Q: What does r2SCAN give for an Y2Zr3Si4(0 0 1) slab in P2_1/c?
A: The vacuum work function is 3.4 eV.

Task: estimate the r2SCAN result for a SrMgZnSn2(1 0 0) slab in P4/nmm.
Answer: vacuum work function 3.8 eV

Q: What does r2SCAN give for a Li2BaMg10(0 1 2) slab in Fmmm?
A: The vacuum work function is 3.4 eV.

Q: What does r2SCAN give for the (0001) surface of Co3Ni in P63/mmc?
A: The vacuum work function is 4.9 eV.

Q: What does r2SCAN give for a CuCo4S8(1 0 0) slab in F-43m (no spin)?
A: The vacuum work function is 5.8 eV.

Task: estimate the r2SCAN result for a DyCd2(10-12) slab in P6/mmm.
Answer: vacuum work function 3.4 eV

Q: What does r2SCAN+rVV10 give for a C40 tantalum disilicide(11-21) slab?
A: The vacuum work function is 4.5 eV.
In the lab, TaSi2 (P6222) shows a work function of 4.71 eV (298 K).

Q: What does r2SCAN give for a Zr4In5(1 0 0) slab in I4/mmm?
A: The vacuum work function is 3.7 eV.